1. titanium(II) sulfide (TiS) (space group P-6m2), +1.6% (11-20) biaxial strain: MVS N(E) within ~0.2 eV of EF 0.153 states/eV per atom, average Fermi velocity 2.341 10⁵ m/s
2. SrAuSn2 (space group Cmcm), under uniaxial strain of +2% in the [100] direction, other dimensions fixed: r2SCAN meta-GGA N(E) within ~0.2 eV of EF 0.318 states/eV per atom, strain energy 2.103 meV/atom, σ_uniaxial (tensile > 0) 1.207 GPa
3. IrCuS4 (space group Cmmm): r2SCAN meta-GGA N(E) within ~0.2 eV of EF 0.907 states/eV per atom
4. MnCo3Pt2Ni2 (space group P-4m2), at 4 GPa: GGA-PBEsol N(E) within ~0.2 eV of EF 1.107 states/eV per atom, spin polarisation near the Fermi level -16.79 %, largest atomic spin magnetic moment 3.200 Bohr magnetons
5. Ti3HfC4 (space group Cmmm), -2% (001) biaxial strain: HSE06 hybrid DFT N(E) within ~0.2 eV of EF 0.097 states/eV per atom
6. Pb2CdBi2 (space group I4/mmm): HSE06 hybrid DFT (remark: doubtful: it relaxed to a cell whose proportions differ from the given one's by over 8%) N(E) within ~0.2 eV of EF 0.352 states/eV per atom
7. manganese(III) sulfide (Mn2S3) (space group R-3c): MGGAC N(E) within ~0.2 eV of EF 0.492 states/eV per atom, largest atomic spin magnetic moment 3.091 Bohr magnetons
8. Ru2Nb2C3 (space group C2/m): GGA-PBEsol N(E) within ~0.2 eV of EF 0.368 states/eV per atom
9. Cd3In2Al (space group Cmmm), -2.4% (001) biaxial strain: BEEF-vdW N(E) within ~0.2 eV of EF 0.361 states/eV per atom
10. Ta2Pt3 (space group Immm): LAK N(E) within ~0.2 eV of EF 0.489 states/eV per atom
11. FeAg2CuO4 (space group P2/m), +2.25% [010]/[001] shear strain: r2SCAN meta-GGA N(E) within ~0.2 eV of EF 0.190 states/eV per atom, spin polarisation near the Fermi level -21.72 %, largest atomic spin magnetic moment 1.741 Bohr magnetons
12. Co2AuSn (space group P4/mmm), +2% (100) biaxial strain: PBEsol+SOC N(E) within ~0.2 eV of EF 0.873 states/eV per atom, largest atomic spin magnetic moment 0.674 Bohr magnetons, maximum magnitude of the site-projected orbital moment 0.033 Bohr magnetons
13. Y2MnZn4Ga3 (space group P-4m2): HISS N(E) within ~0.2 eV of EF 0.279 states/eV per atom, spin polarisation near the Fermi level -1.49 %, largest atomic spin magnetic moment 4.466 Bohr magnetons
14. InMn2Rh3 (space group P4/mmm), -0.8% strain applied along the [001] axis: LAK N(E) within ~0.2 eV of EF 0.620 states/eV per atom, spin polarisation near the Fermi level 39.54 %, largest atomic spin magnetic moment 3.998 Bohr magnetons, strain energy 0.619 meV/atom, σ_uniaxial (tensile > 0) -1.368 GPa
15. RaIrNiSe6 (space group P312), constrained to the RaIrPtSe6 lattice: SCAN N(E) within ~0.2 eV of EF 0.519 states/eV per atom
16. TiCo5 (space group Cm), +1.5% (010) biaxial strain: r2SCAN meta-GGA (remark: doubtful) N(E) within ~0.2 eV of EF 0.950 states/eV per atom, spin polarisation near the Fermi level -41.82 %, largest atomic spin magnetic moment 1.692 Bohr magnetons